Simulation summary

## InGaZnO<sub>4</sub> in a low-density amorphous state at 5.24 g/cm³, Ga atom (bonded to 4 O; 3.91 Å from the defect) at an O vacancy holding one H (charge -1; as H on metal; the missing O was bonded to 2 In, 1 Ga and 1 Zn; nearest metals Zn at 1.8 Å, Ga at 1.9 Å, In at 2.0 Å, In at 2.6 Å and In at 3.8 Å)
LAK on r²SCAN geometries results
remark: such values missed their lab check; a learned potential made the glass; it may ionize in a larger cell; metals trap two of the electrons, and in HSE06 such forms are almost never as stable as charge +1
quadrupole coupling C_Q of ⁷¹Ga: -11.6 MHz

## O in place of one Rh atom 5.2 Å below the Rh(110) surface, O relaxes off the site
rev-vdW-DF2 results
height of O above the clean surface's top atoms: -4.45 Å
displacement of O from the lattice site: 0.94 Å
distance from O to the nearest Rh: 1.99 Å
Bader charge of O: -0.75 e
largest displacement of a host atom: 0.06 Å

## amorphous HfO2 with 6.7 F per nm², reaction Hf* + 4 F* + 4 SiBr4(g) → Hf vacancy + HfBr4(g) + 4 SiFBr3(g) at a top Hf atom (originally bonded to 5 F and 1 O), 1.19 nm² cell
HSE06-D3(BJ)//r²SCAN+rVV10 results
remark: r2SCAN+rVV10 missed its lab check on which materials etch; one patch of a glass that a learned potential made; the surface is metastable, as it has a lower form
overall reaction energy per atom removed: 2.77 eV

## clean Ru(0001), tetrakis(dimethylamido)hafnium adsorbed on a full inhibitor layer of 2,2,6,6-tetramethyl-3,5-heptanedione (enol) (bound by Hthd → C11H19O2* + ½ H2; 1.9 per nm²), 1.57 nm² periodic slab, gas held at 10 Pa
transition-state theory on optB88-vdW//r²SCAN+rVV10 results
remark: not checked against measurements; with estimated vibrations
log10 of the equilibrium fractional coverage by the intact molecule, ignoring reactions (250 °C): -7.7

## hexagonal Co (P6<sub>3</sub>/mmc), (0001) cleavage through a layer of substitutional S on Co sites, S coverage 4.78 atoms nm⁻² or 1 per 4 primitive 1×1 cells, no net cell charge, cleavage through a 1.98 Å interlayer gap
PBEsol results
largest atomic magnetic moment (at a rigid opening of 2.2 Å): 1.76 μB
largest atomic magnetic moment (rigidly separated, far apart): 1.75 μB

## the reaction BH2* → BH* + H* on Mo(111)
r²SCAN+rVV10//rev-vdW-DF2 results
remark: the same calculation in rev-vdW-DF2 missed its lab check
activation barrier from the adsorbed reactant: 0.46 eV

## α-cristobalite SiO<sub>2</sub>(101) with 4.9 Q³ silanols/nm², Si atom (in Cl4Si2; bonded to 3 Cl and Si) of the adsorbed product of the step O-Si(SiCl3)Cl2* + H → O-Si(SiCl3)Cl* + HCl (earlier: Si2Cl6 binds at O-H and loses Cl as HCl; SiCl3 = trichlorosilyl), adsorbate coverage of 0.61 per nm²
r²SCAN ΔSCF on r²SCAN+rVV10 geometries results
remark: not checked against measurements; the product may have lower forms
core-level Si 2p3/2 binding-energy shift (relative to Si bonded to 3 Cl and Si in gaseous Si2Cl6): -0.81 eV
initial-state part of the Si 2p3/2 shift (relative to Si bonded to 3 Cl and Si in gaseous Si2Cl6): -0.13 eV
final-state (screening) part of the Si 2p3/2 shift (relative to Si bonded to 3 Cl and Si in gaseous Si2Cl6): -0.68 eV

## triclinic MoOBr<sub>4</sub> (P-1)
rev-vdW-DF2 results
remark: not checked against measurements; has imaginary modes
harmonic enthalpy of formation at 298 K (from solid Mo and O2 gas at 1 bar and Br2 gas at 1 bar): -1.004 eV/atom

## Al (Fm-3m), in compression along [100], other stresses relaxed
r2SCAN results
true compressive stress (at 11.2% compressive strain): 9.40 GPa
true compressive stress (at 12% compressive strain): 9.27 GPa
true compressive stress (at 12.5% compressive strain): 8.99 GPa
true compressive stress (at 13% compressive strain): 8.52 GPa
true compressive stress (at 14% compressive strain): 7.22 GPa

## orthorhombic RhSi (Pnma), randomly distributed substitutional Rh on Si sites, concentration 12% on the silicon sublattice, 6.0 per 100 sites overall
PBEsol results
remark: many defects may have changed form on relaxing; a cell changed shape, which a film might not allow
root-mean-square displacement of the atoms from their lattice sites: 0.24 Å
largest principal strain against the perfect crystal at equal volume (in any cell, uncertain by up to 2 points): 5.6 %

## monoclinic Ga<sub>2</sub>O<sub>3</sub>, F<sub>O</sub>–Mg<sub>Ga</sub> center, most stable configuration of each charge state
HSEsol results
remark: not checked against measurements
transition level above valence band (+1/0): 0.41 eV
pressure coefficient of the transition level's height above the valence band (+1/0): -7 meV/GPa
pressure coefficient of the transition level's depth below the conduction band (+1/0): 51 meV/GPa

## GaN (P63mc) with Mg on 1.39% of the Ga sites (6.1×10²⁰ cm⁻³), periodic array of neutral dopants, at the undoped r2SCAN lattice, no spin-orbit coupling
LAK on r²SCAN geometries results
remark: not checked against measurements
dopant scattering potential for holes (rms matrix element times cell volume, between states 0.40 Å⁻¹ apart and 0.08 eV from the band edge): 46 eV Å³

## reaction NH* + O* → OH* + N* on Si-terminated CoSi2(111) precovered with 16.1 Si per nm², lateral cell area: 1.12 nm²
RPBE//rev-vdW-DF2 results
activation barrier from the separately adsorbed reactants: 0.33 eV
energy of the transition state less that on the clean surface, both relative to the gas: 0.09 eV

## MoO<sub>2</sub>Cl<sub>2</sub> on O-precovered Ir(111) (quarter monolayer, fcc hollows, 2×2 periodicity), non-dissociative adsorption, θ = 0.98 nm⁻²
r²SCAN+rVV10 results
remark: a bond of the surface opens
net Bader charge on the adsorbate: -0.06 e
work function change on adsorption: 0.28 eV

## the aqueous conversion of [Co(C3H4N2)2(H2O)4]²⁺ (octahedral, quartet, ligand bound by 2 ring N, protonated at ring N ×2) to [Co(C3H4N2)2(H2O)3]²⁺ (trigonal bipyramidal, quartet, ligand bound by 2 ring N, protonated at ring N ×2), balanced by liquid water; ligand, in any protonation state: imidazole
LC-ωPBE-D3(BJ)/SMD//B3LYP-D4 with no outer waters results
remark: not checked against measurements
standard Gibbs energy change at 25 °C: 11.0 kJ/mol

## the gas-phase dissociative electron attachment e⁻ + Ga(allyl)2 → Ga(allyl) + allyl⁻
B2GP-PLYP-D3(BJ)//ωB97X-D3(BJ) results
remark: not checked against measurements
thermochemical threshold energy at 0 K: 0.17 eV

## Ca and Zr co-doped wurtzite AlN (8.33% and 8.33% of cation sites, respectively), (0001)-oriented film at -2% biaxial strain, single Al<sub>40</sub>Ca<sub>4</sub>Zr<sub>4</sub>N<sub>48</sub> special quasirandom structure, monodomain
r²SCAN+rVV10 results
remark: not checked against measurements
piezoelectric constant e33: 1.27 C/m²
piezoelectric constant e31: -0.74 C/m²
piezoelectric constant e15: -0.53 C/m²
piezoelectric constant e31,f of a clamped film: -1.20 C/m²

## aqueous conversion of [Zn(C4H4O6)(OH)(H2O)3]⁻ (distorted trigonal bipyramidal, singlet, ligand bound by 1 carboxyl O, protonated at alcohol O ×2) to [Zn(C4H4O6)(OH)(H2O)2]⁻ (trigonal bipyramidal, singlet, ligand bound by 1 alcohol OH and 1 carboxyl O, protonated at alcohol O and coordinated alcohol O), balanced by liquid water; ligand, in any protonation state: L-tartrate
r²SCAN-D4/SMD//B3LYP-D4 with no outer waters results
remark: not checked against measurements
standard Gibbs energy change at 25 °C: -5.7 kJ/mol

## amorphous oxide with a metal composition of In:Ga:Zn = 1:2:1, O atom (bonded to 1 Ga and 2 Zn; 2.84 Å from the defect) at an O vacancy holding one H (charge +1; as H on metal; the missing O was bonded to 3 Ga; nearest metals Ga at 1.7 Å, Ga at 2.7 Å, Zn at 3.2 Å, Ga at 3.3 Å and Zn at 3.5 Å)
HSE06 on r²SCAN geometries results
remark: such values missed their lab check; a learned potential made the glass
quadrupole coupling C_Q of ¹⁷O: 4.46 MHz

## 4H-SiC (P6<sub>3</sub>mc), P<sub>Si</sub>–V<sub>Si</sub> center, 4H polytype, charge -1, spin 1, on the hexagonal site of Si and the quasi-cubic site of Si, about Cs symmetry, nucleus: Si with 4 C at 1.82 to 1.90 Å, 1.82 Å from the atom with the most spin, mean of 2 alike
r²SCAN on HSE06 geometries results
remark: the isotropic part lacks core polarization
isotropic ²⁹Si hyperfine coupling a: 13.9 MHz
axial ²⁹Si hyperfine coupling b (A∥ = a + 2b): 0.12 MHz

## Si-N bond-breaking step in wet etching of hydrogen-rich nitride or polysilazane by aqueous OH⁻ (cluster model SiH<sub>3</sub>-NHSiH<sub>3</sub>), microsolvated by 3 extra waters, 1 mol/L etchant, associative route
LC-ωPBE-D3(BJ)/SMD//B3LYP-D4 results
remark: this method missed its lab check; the change with temperature is unreliable; ωB97M-V's Si-N barriers are far below those from measured etch rates
log10 of the Eyring rate per bond in s⁻¹ (80 °C, 1 mol/L of etchant): 4.2

## tetragonal Pt<sub>5</sub>CdAs (P4/mmm), r2SCAN-optimized geometry
HSE06 + Boltzmann transport with a constant mean free path results
remark: the same calculation in r2SCAN missed its lab check
apparent carrier density from the size of the mean Hall coefficient at 295 K: 1.32 ×10²² cm⁻³
Hall mobility at 295 K per nm of mean free path: 2.90 cm²/(V s)

## surface reaction CH<sub>2</sub>C* → CHC* + H* on the Al-terminated γ-TiAl(110) surface
rev-vdW-DF2 results
remark: this method missed its lab check
activation barrier from the adsorbed reactant: 0.55 eV

## adsorbed Al(CH<sub>3</sub>)<sub>3</sub>Cl on Al-terminated θ-CuAl<sub>2</sub>(001)
r²SCAN+rVV10//rev-vdW-DF2 results
remark: the same calculation in rev-vdW-DF2 missed its lab check; some starts fell apart, so it may be short-lived
formation energy (against Al(s), CH4(g), HCl(g) and H2(g)): -0.42 eV

## reactant complex of the gas-phase reaction Hf(CH3)2Cp2 + Si(OH)2(OSiH3)2 → Hf(OSi(OH)(OSiH3)2)(CH3)2Cp + CpH, singlet; second reactant: a molecular model of a geminal silanol; surface modeled: silica
PBE0-D3(BJ)//ωB97X-D3(BJ) results
remark: not checked against measurements
enthalpy at 298 K relative to the separated reactants: -29.4 kJ/mol

## the gas-phase reaction SiF3(OEt) → SiHF3 + MeCHO
ωB97M(2)//PBE0-D3(BJ) results
remark: not checked against measurements
activation enthalpy at 298 K (one step): 310.1 kJ/mol

## gaseous [Ga(vinyl)Cl2]2
PBE0-D3(BJ) results
Ga-C distance (centre to ligand): 1.919 Å
shortest Ga-Cl distance (centre to ligand): 2.134 Å
longest Ga-Cl distance (centre to ligand): 2.340 Å
intrinsic atomic orbital charge on the central Ga: 0.76 e
Bader charge on the central Ga: 1.53 e
distance between the two central atoms: 3.317 Å

## a-Si<sub>3</sub>N<sub>4</sub> slab terminated by NH<sub>2</sub> (4.3 nm⁻²) and NH (4.3 nm⁻²), reaction N-[C3H7Cl2Si]* + HfCp(NMe2)3 → N-Hf(C5H5)(NMe2)2* + [C3H7Cl2Si]NMe2 (HfCp(NMe2)3 = (cyclopentadienyl)tris(dimethylamido)hafnium) at a full inhibitor layer of trichloro(propyl)silane (bound by Si(nPr)Cl3 + H* → SiC3H7Cl2* + HCl; 2.6 per nm²), less one molecule per cell,, 1.16 nm² periodic slab, gas held at 10 Pa
transition-state theory on ωB97M-V//r²SCAN+rVV10 results
remark: not checked against measurements; from a constrained structure, not a true saddle; its edge-sharing tetrahedra may be unusually reactive; one patch of a glass that a learned potential made; the slab has a lower form; with estimated vibrations
log10 of the rate constant of the reaction from the adsorbed state in s⁻¹ (250 °C): -26.4

## cyclo[CH2CH2CHCHCH] adsorbed on Mo/Si-terminated tetragonal MoSi2(110)
optB88-vdW//rev-vdW-DF2 results
remark: the same calculation in rev-vdW-DF2 missed its lab check
formation energy (against CH4(g) and H2(g)): 4.10 eV

## rutile GeO2 (P42/mnm), Zn on Ge's site
DD-RSH-CAM results
remark: a charge may not be stable; the host's gap may be too wide
transition level above valence band (0/-1): 1.46 eV
transition level below conduction band (0/-1): 3.78 eV
transition level above valence band (-1/-2): 1.49 eV
transition level below conduction band (-1/-2): 3.74 eV

## Si(100)-(2×1), with one Cl on each dimer atom, etch step (*Si)2(*SiCl)SiCl + HCl(g) → (*Si)(*SiCl)SiCl2 + *SiH (HCl breaking the Si-Si back bond; biaxially strained by -2%), 1.14 nm² cell
r²SCAN+rVV10 results
zero-point correction to the activation barrier (from the adsorbed state): -0.05 eV
zero-point correction to the transition-state energy (relative to the separated reactants): -0.03 eV
zero-point correction to the adsorption energy before reaction: 0.02 eV
zero-point correction to the reaction energy (from the separated reactants to the product): 0.06 eV

## intermediate species in Si–N bond rupture via HF attack on Si(OH)<sub>3</sub>-NHCH<sub>3</sub> (a molecular model of SiCN) in aqueous medium, 3 further explicit waters, etchant at 1 mol/L, associative path; at this point: adduct
B3LYP-D4/C-PCM results
Si-N distance (bond to the leaving group): 1.949 Å
Si-F distance (new bond): 1.711 Å
angle between the new bond and the bond to the leaving group: 179 degrees